Within r2SCAN on HSE06 geometries, S on N's site in wurtzite AlN (P63mc) (charge 0, spin 1/2, about Cs symmetry, nucleus: N with 4 Al at 1.88 to 1.89 Å, 1.89 Å from the atom with the most spin) (remark: in a test radical the isotropic part was over 25% off the all-electron value) is found to have an isotropic ¹⁴N hfcc of 25.8 MHz and a ¹⁴N anisotropic hyperfine constant b (A∥ = a + 2b) of 1.26 MHz.